{"compound": "rhombohedral Cr2NiO6Ti", "space_group": "R3", "system": "Bi atom occupying a Ti lattice site, 1 of 4 replaced", "method": "r²SCAN", "total magnetic moment per cell [Bohr magnetons]": 15, "highest spin moment of any atom [Bohr magnetons]": 2.542}
{"compound": "orthorhombic AlGa3InN5", "space_group": "Imm2", "system": "neutral missing In atom, 50-atom simulation cell", "method": "r²SCAN", "total magnetic moment per cell [Bohr magnetons]": 3, "highest spin moment of any atom [Bohr magnetons]": 0.636}
{"compound": "monoclinic Ca2MnO6Sb", "space_group": "C2/m", "system": "As atom occupying a Sb lattice site, 1 of 4 replaced", "method": "PBEsol", "remark": "not the ground state", "total magnetic moment per cell [Bohr magnetons]": 16, "highest spin moment of any atom [Bohr magnetons]": 3.256}
{"compound": "rhombohedral In2O6TiZn", "space_group": "R3", "system": "N atom occupying an O lattice site (3-fold site), 1 of 24 replaced", "method": "PBEsol", "total magnetic moment per cell [Bohr magnetons]": 1, "highest spin moment of any atom [Bohr magnetons]": 0.527}
{"compound": "tetragonal SbSr2", "space_group": "I4/mmm", "system": "Sn atom occupying a Sb lattice site, 1 of 10 replaced", "method": "PBEsol", "total magnetic moment per cell [Bohr magnetons]": 0.999, "highest spin moment of any atom [Bohr magnetons]": 0.015}
{"compound": "dolomite-type B2MnO6Sn", "system": "Ga atom occupying a B lattice site, 1 of 8 replaced", "method": "PBEsol", "total magnetic moment per cell [Bohr magnetons]": 20, "highest spin moment of any atom [Bohr magnetons]": 4.359}
{"compound": "tetragonal Au2Ba4O8Sr", "space_group": "I4/mmm", "system": "neutral interstitial Ba, 30-atom simulation cell", "method": "LDA", "total magnetic moment per cell [Bohr magnetons]": 0.000, "highest spin moment of any atom [Bohr magnetons]": 0.000}
{"compound": "trigonal CsH6IrPb", "space_group": "P3m1", "system": "neutral missing Cs atom, 72-atom simulation cell", "method": "r²SCAN", "total magnetic moment per cell [Bohr magnetons]": 1, "highest spin moment of any atom [Bohr magnetons]": 0.096}